{"formula": "C3Mo2Ti2", "sg": "#12", "case": "(31-1) face", "xc": "r2SCAN", "E_vac − EF [eV]": 4.00}
{"formula": "TiCu2Au", "sg": "Pmmn", "case": "(100) surface", "xc": "r2SCAN", "E_vac − EF [eV]": 4.57}
{"formula": "Fe4LuSi2", "sg": "#58", "case": "(130) face", "xc": "r2SCAN", "E_vac − EF [eV]": 4.24}
{"formula": "Au4CuNiPd2", "sg": "#123", "case": "(111) face", "xc": "PBEsol", "E_vac − EF [eV]": 5.12}
{"formula": "C4RuSc3", "sg": "#71", "case": "(112) face", "xc": "r2SCAN", "E_vac − EF [eV]": 3.50}
{"formula": "TiVAs2", "sg": "P-3m1", "case": "(01-12) surface", "xc": "r2SCAN", "E_vac − EF [eV]": 4.44}
{"formula": "B2Be2MnZr", "sg": "#164", "case": "(11-20) face", "xc": "r2SCAN", "E_vac − EF [eV]": 4.45}
{"formula": "VMn2C", "sg": "Pnma", "case": "(111) surface", "xc": "r2SCAN", "E_vac − EF [eV]": 3.79}
{"formula": "A15 Nb3Al", "sg": "Pm-3n", "case": "(310) surface", "xc": "r2SCAN", "E_vac − EF [eV]": 4.01}
{"formula": "Al4Ir3Mn4", "sg": "#123", "case": "(113) face", "xc": "r2SCAN", "E_vac − EF [eV]": 4.71}
{"formula": "Mo5Mn6Si8", "sg": "Pnma", "case": "(100) surface", "xc": "r2SCAN", "E_vac − EF [eV]": 4.81}
{"formula": "C3Sc4", "sg": "#220", "case": "(100) face", "xc": "r2SCAN", "E_vac − EF [eV]": 2.52}
{"formula": "MnPt2", "sg": "#139", "case": "(105) face", "xc": "r2SCAN", "E_vac − EF [eV]": 5.07}
{"formula": "NbIrCu", "sg": "Pnma", "case": "(210) surface", "xc": "r2SCAN", "E_vac − EF [eV]": 4.84}
{"formula": "InSn2V9", "sg": "#63", "case": "(110) face", "xc": "r2SCAN", "E_vac − EF [eV]": 4.44}
{"formula": "FeRu", "sg": "Pm-3m", "case": "(221) surface", "xc": "r2SCAN", "E_vac − EF [eV]": 4.40}